First-principles data

Compound  Symmetry  Case  Theory  Remark  Result
gas-phase formation of AlH3 and BH2CH3 from AlH2(CH3) and BH3 via ligand exchange  -  -  collision-limit rate theory on ωB97M-V//ωB97X-D3(BJ)  not checked against measurements; no saddle was found, and the real rate may be far lower; the pair may be trapped as a complex  log10 of an upper bound on the rate constant in cm³ molecule⁻¹ s⁻¹ (100 °C, high-pressure limit) -9.2; log10 of an upper bound on the rate constant in cm³ molecule⁻¹ s⁻¹ (200 °C, high-pressure limit) -9.1; log10 of an upper bound on the rate constant in cm³ molecule⁻¹ s⁻¹ (300 °C, high-pressure limit) -9.1; log10 of an upper bound on the rate constant in cm³ molecule⁻¹ s⁻¹ (400 °C, high-pressure limit) -9.1
Si (silicon)  -  boron substitutional neighboring interstitial silicon (B_Si–Si_i), spin state with total moment 0 μB for defect charge +1 and 1 μB for defect charge 0  HSE  one charge is never the lowest (negative U); the carrier changes its orbital on the way; such barriers missed their lab check, and real ones can be far lower  classical capture barrier from the configuration-coordinate curves (hole capture at charge 0) 0.14 eV
In DB (neighbors: 2 As, 1 O) near the HfO2/InAs(001) interface (In-terminated InAs)  -  0.2 Å into the InAs from interface 1, the upper cation-terminated (001) face of InAs against HfO2, Fermi level at the VBM of InAs, against H2 molecules  HSE  one site in one model; not checked against measurements  formation energy from the H-passivated site (charge +1) -0.69 eV; formation energy from the H-passivated site (charge 0) 0.31 eV; formation energy from the H-passivated site (charge -1) 1.30 eV
RhH(CO)4* + H* → Rh(CO)4* + H2* over Rh(111) at an H precoverage of 9.9 per nm²  -  supercell area of 1.01 nm²  harmonic transition-state theory on RPBE//rev-vdW-DF2  an adsorbed state may be short-lived; it may split as it lands; the path may rise further; only an estimate, as no saddle converged; may be too fast, as any rise to the separated fragments isn't counted  log10 of the forward rate constant in s⁻¹ (200 °C, per site at unit coverages) 7.8; log10 of the forward rate constant in s⁻¹ (300 °C, per site at unit coverages) 8.9; log10 of the forward rate constant in s⁻¹ (400 °C, per site at unit coverages) 9.7
amorphous Mo48N12O40  -  melt-quenched  LDA on PBEsol geometries  a learned potential made the glass  density of states at the Fermi level 0.44 states/(eV atom)
Mo3Si (trimolybdenum silicide)  Pm-3n, No. 223  tantalum atom occupying a molybdenum lattice site (TaMo)  RPBE on r2SCAN geometries  not checked against measurements  solution energy (against bulk Ta and bulk Mo) -0.18 eV
F_O in a-InGaZnO4  -  O position with first-shell In at 2.05, 2.06, 2.12 Å in the undefected host, E_F at the CB minimum, (1/2)F2 and (1/2)O2 as energy references  HSE  a learned potential made the glass; not checked against measurements; one site in one model  formation energy (charge +1) -0.91 eV
HfN  Fm-3m  Be migration by the vacancy mechanism, on N's site, paired with a vacancy of N, rich limits set by the pure elements or spontaneous vacancies, ignoring other compounds  RPBE on r2SCAN geometries  the same calculation in r2SCAN missed its lab check; diffusion in real samples may be far faster  activation energy of diffusion with equilibrium vacancies (Hf-rich) 3.63 eV; activation energy of diffusion with equilibrium vacancies (N-rich) 4.40 eV
Nb at the (11-23)[1-100] symmetric tilt grain boundary in hcp Ru  -  one solute atom per 0.83 nm²  RPBE  only its sign in r2SCAN was checked against measurements  Rice-Wang change in the work of separation per solute atom (negative if embrittling) (solute left where the cleavage finds it) 0.33 eV
dissociation of adsorbed MoOCl3 into adsorbed MoOCl2 and Cl on Al-precovered Mo(110) (14.3 Al atoms per nm²)  -  supercell area of 1.12 nm²  optB88-vdW//rev-vdW-DF2  the same calculation in rev-vdW-DF2 missed its lab check on clean surfaces' barriers  energy of the transition state relative to the gas-phase reactant -3.43 eV; energy of the transition state less that on the clean surface, both relative to the gas 1.67 eV
Ge (germanium)  Fd-3m, No. 227  substitutional Zn on the Ge site at the Lomer dislocation core, Burgers vector 1/2⟨110⟩, line along ⟨110⟩, glide plane (001), core structure: 5/7 ring, one defect per 16.1 Å of line  r²SCAN  the crystal between the cell's cores is strongly sheared  distance from Zn to its nearest atom (at the core, charge -2) 2.48 Å; Löwdin charge of Zn (at the core, charge -2) 1.21 e; distance of its best site from the core's centre (charge -2) 2.8 Å; excess Voronoi volume of its best site in the clean core (charge -2) 22.3 %
InAlP2 (P-4m2) containing 1.4×10²¹ Ge atoms/cm³ in place of 12.5% of the Al atoms  -  ordered alloy, neutral dopants in a periodic supercell, undoped r2SCAN lattice parameters, without SOC  TASK on r2SCAN geometries  not checked against measurements  magnetic moment per dopant 0.99 μB; magnetic moment on Ge 0.22 μB; magnetic moment on Ge's neighbors 0.31 μB
alpha-Al2O3  R-3c  interstitial Pt, net spin 1 μB at charge +1 and 0 μB at charge 0  r²SCAN  this method missed its lab check  transition level above valence band (+1/0) 3.16 eV; transition level below conduction band (+1/0) 3.99 eV
P-4m2 GaAlAs2 with 6.8×10²⁰ Be atoms/cm³ occupying 6.25% of the Al positions  -  ordered alloy, neutral dopants in a periodic supercell, undoped r2SCAN lattice parameters, without SOC  r²SCAN  not checked against measurements  Fermi level below the valence band edge 0.188 eV; Fermi level below the conduction band edge 1.603 eV
Cl_O in a-Ga2O3  -  on a threefold-coordinated O site with Ga neighbors at 1.79, 1.86 and 1.98 Å in the pristine host  HSE06 (relaxed in HSE06)  a learned potential made the glass; not checked against measurements; one site in one model; one of its charges may have a lower form; the ion has left its site, so it's more like an interstitial near a neutral vacancy; includes a lasting rearrangement of the glass  transition level below conduction band (+1/-1) 0.35 eV
Al–F scission step Al(CH3CH(CH2)CH3)2F* → Al(CH3CH(CH2)CH3)2* + F* on the Al-terminated D023 ZrAl3(110) slab  -  -  optB88-vdW//rev-vdW-DF2  this method puts whole depositions too far uphill  reaction energy (each species adsorbed separately) 0.19 eV
rock-salt PbSe  Fm-3m  Bi on Pb's site, with the pure elements as reservoirs  HSE  not checked against measurements  formation energy with Fermi level in mid gap 0.55 eV; most stable charge with Fermi level in mid gap 1 e; formation energy with Fermi level at valence band top (charge +1) 0.19 eV
amorphous In-Ga-Zn-O (In:Ga:Zn = 2:1:2)  -  Ga atom (neighbours O at 1.86, 1.94, 1.95 and 2.01 Å; H at 1.71 Å; nearest metal Zn at 2.87 Å; 1.71 Å from the defect) at an O vacancy holding one H (charge -1; as H on metal; the missing O was bonded to 2 In and 1 Ga; nearest metals Ga at 1.6 Å, In at 1.6 Å, In at 2.8 Å, Ga at 3.2 Å and Zn at 3.5 Å)  LAK on r2SCAN geometries  such values missed their lab check; a learned potential made the glass; it may ionize in a larger cell; metals trap two of the electrons, and in HSE06 such forms are almost never as stable as charge +1  quadrupole coupling C_Q of ⁷¹Ga 19.8 MHz; field-gradient asymmetry η 0.14
AlOs  Pm-3m, No. 221  free-standing (110) nanofilm (thickness 0.64 nm), number of atomic layers: 3, T: 300 K, transport axis: [1-10]  r²SCAN  not checked against measurements  ballistic conductance per width (Fermi level shifted by -0.2 eV) 7.85 G₀/nm; ballistic conductance per width (Fermi level shifted by -0.1 eV) 7.59 G₀/nm; ballistic conductance per width (Fermi level shifted by +0.1 eV) 8.83 G₀/nm; ballistic conductance per width (Fermi level shifted by +0.2 eV) 7.84 G₀/nm
gas-phase formation of CrH(O)2Cl and Al(CH3)2Cl from CrO2Cl2 and AlH(CH3)2 via ligand exchange  -  -  r2SCAN-D4//ωB97X-D3(BJ)  not checked against measurements; one step's saddle wasn't found in DFT  transition-state enthalpy at 298 K (relative to the separated reactants, singlet path, step 1 of 2) -23.6 kJ/mol
a Ga vacancy near the interface of Al2O3 on As-terminated In0.5Ga0.5As(001)  -  2.4 Å into the In0.5Ga0.5As from interface 1, the upper As-terminated (001) face of In0.5Ga0.5As against Al2O3, at a site bonded to 4 As  r²SCAN  one site in one model; includes a wider rearrangement of the stack; the carrier is trapped on other atoms nearby; not converged with the cell's size; a lower state of another sort isn't counted; the same calculation in HSE06 missed its lab check  effective correlation energy U (charge -1) 1.45 eV
reaction Ru(C6H6)(chd)* → Ru(cyclo[CH2CHCHCHCHCH])(C6H6)* + H* on Al-terminated RuAl(100) precovered with 22.3 Ru per nm²  -  1.61 nm² cell, chd: 1,3-cyclohexadiene  harmonic transition-state theory on optB88-vdW//rev-vdW-DF2  the same calculation in rev-vdW-DF2 missed its lab check on clean surfaces' barriers; the surface itself rearranges; an adsorbate's ring lies on the surface, and has nearly left its metal; it may split as it lands; the barrier may be far too high, as the path may not begin at the reactant's lowest pose; the saddle has no imaginary mode on a rigid slab; the program warned about an electronic state; the search may have missed a lower arrangement of the layer; DFT didn't follow the whole path; may be too fast, as any rise to the separated fragments isn't counted  log10 of the forward rate constant in s⁻¹ (200 °C) -2.6; log10 of the forward rate constant in s⁻¹ (300 °C) 0.1; log10 of the forward rate constant in s⁻¹ (400 °C) 2.0
MgO  Fm-3m  B on Mg's site next to Na on Mg's site, charge -1, spin 1/2, about Cs symmetry, nucleus: Na with 6 O at 2.17 to 2.23 Å and 1 B at 2.56 Å, part of the defect, 2.56 Å from the atom with the most spin  PBEsol on HSE06 geometries  -  quadrupole coupling eQVzz/h of ²³Na -0.85 MHz; net spin on the atom (in its Voronoi cell) 0.007 electrons
CuAu-I Ga0.5Al0.5As  -  potassium atom occupying a gallium lattice site (KGa), ordered alloy  r2SCAN with HSE06 band edges  -  zero phonon line (hole capture at charge -2) 1.03 eV
h-BN  P63/mmc  vacancy of N, net spin 1 μB at charge 0 and 0 μB at charge -1  HISS  -  mass-weighted displacement ΔQ between the charge states (0/-1) 2.12 amu^½ Å; largest displacement of an atom between the charge states (0/-1) 0.27 Å
gaseous Ge(CH2tBu)Cl3  -  name: trichloro(neopentyl)germane  G0W0@ωB97X-D3(BJ)//ωB97X-D3(BJ)  -  binding energy of occupied level 7 (counted from the highest, with levels of like energy grouped) 13.3 eV; binding energy of occupied level 8 (counted from the highest, with levels of like energy grouped) 13.6 eV; binding energy of occupied level 9 (counted from the highest, with levels of like energy grouped) 14.0 eV; binding energy of occupied level 10 (counted from the highest, with levels of like energy grouped) 14.4 eV; binding energy of occupied level 11 (counted from the highest, with levels of like energy grouped) 14.9 eV; binding energy of occupied level 12 (counted from the highest, with levels of like energy grouped) 15.5 eV
diamond(100)-(2×1), with one H on each dimer atom, after adsorbing 15.8 O per nm²  -  reaction H2O(g) → O(surface) + H2(g), 1.01 nm² supercell  HSE06//r2SCAN+rVV10  r2SCAN+rVV10 missed its lab check on metals  mean reaction energy (from zero up to this coverage) 1.03 eV
gas-phase dissociation Hf(NMe2)3(OEt)⁺ → Hf(NMe2)2(OEt) + NMe2⁺ (rearranged)  -  -  ωB97M-V//ωB97X-D3(BJ)  not checked against measurements  dissociation energy at 0 K 2.87 eV
reaction Cu(hfac)(cod)* → Cu(CF3C(O)CC(CF3)O)(cod)* + H* on Al-terminated θ-CuAl2(001) precovered with 3.8 C2H5 per nm²  -  1.83 nm² cell, cod: 1,5-cyclooctadiene, hfac: hexafluoroacetylacetonate  harmonic transition-state theory on RPBE//rev-vdW-DF2  the layer rearranges into a higher form than its reference, and a lower one may exist; an adsorbed state may be short-lived; it may split as it lands; the surface itself rearranges; may be too fast, as any rise to the separated fragments isn't counted; the reactant is unbound in this method, so this means little  log10 of the forward rate constant in s⁻¹ (200 °C) -12.3; log10 of the forward rate constant in s⁻¹ (300 °C) -7.8; log10 of the forward rate constant in s⁻¹ (400 °C) -4.7
gaseous InH3(OMe2)  -  name: (dimethyl ether)trihydridoindium  G0W0@ωB97X-D3(BJ)//ωB97X-D3(BJ)  -  binding energy of occupied level 1 (counted from the highest, with levels of like energy grouped) 9.9 eV
hydroxylated monoclinic HfO2(-111), with 2.3 terminal OH and 2.3 bridging OH per nm²  -  C atom (in C12H14Hf; bonded to H, 2 C and Hf; one of 8 alike) of the adsorbed product of the step O-H* + O-Hf(MeCp)2(OMe)* → (O)2Hf(MeCp)2* + MeOH (earlier: Hf(MeCp)2Me(OMe) binds at O-H and loses Me as CH4), coverage 0.76 per nm²  r2SCAN ΔSCF on r2SCAN+rVV10 geometries  not checked against measurements; the product may have lower forms  core-level C 1s binding-energy shift (relative to C bonded to H, 2 C and Hf in gaseous Hf(MeCp)2Me(OMe), a mean over 4 such atoms) -0.09 eV; initial-state part of the C 1s shift (relative to C bonded to H, 2 C and Hf in gaseous Hf(MeCp)2Me(OMe), a mean over 4 such atoms) 0.83 eV; final-state (screening) part of the C 1s shift (relative to C bonded to H, 2 C and Hf in gaseous Hf(MeCp)2Me(OMe), a mean over 4 such atoms) -0.92 eV
reaction of surface-bound MoO(NH2)Cl3 with one hydrogen adatom that leaves MoO(NH2)Cl2 and HCl adsorbed on the Mo/N-terminated (001) face of beta-phase Mo2N  -  -  harmonic transition-state theory on optB88-vdW//rev-vdW-DF2  the same calculation in rev-vdW-DF2 missed its lab check on barriers; a much lower path may exist; the path's real top is probably higher; only an estimate, as no saddle converged  log10 of the forward rate constant in s⁻¹ (200 °C, per site at unit coverages) -33.2; log10 of the forward rate constant in s⁻¹ (300 °C, per site at unit coverages) -25.1; log10 of the forward rate constant in s⁻¹ (400 °C, per site at unit coverages) -19.3; log10 of the backward rate constant in s⁻¹ (300 °C, per site at unit coverages) -16.2